Simulation summary

CsAgBr2 (P4/nmm) was studied in DFT-PBEsol, where its bulk modulus equals 18 GPa.